Calculated properties

| formula | space group | functional | net spin moment [Bohr magnetons per atom] |
|---|---|---|---|
| triclinic Hf8Zr12O37S | #1 | r²SCANh | 0.00 |
| Ag2Hg4Ni3F30 | R-3 | r²SCAN+rVV10 | 0.00 |
| tetragonal TaW4Pb | #129 | DFT (r2SCAN) | 0.00 |
| cubic TiW2Al | #225 | DFT-PBEsol | 0.00 |
| rhombohedral BaIn2Te2 | #166 | optB86b-vdW | 0.00 |
| monoclinic Nb2Ga2GeSi | #6 | DFT (r2SCAN) | 0.00 |
| Li2Mg3ZrO6 | Fddd | hybrid DFT (HSE06) | 0.00 |
| orthorhombic TaCoGe | #62 | DFT (r2SCAN) | 0.00 |
| rhombohedral Fr2O | #166 | r²SCAN+rVV10 | 0.00 |
| rhombohedral CuMgAlO3 | #160 | DFT (r2SCAN) | 0.00 |
| Pd7SnSi2 | I4/mmm | DFT (r2SCAN) | 0.00 |
| rhombohedral NiMn2TiO6 | #148 | r²SCAN+U | 0.00 |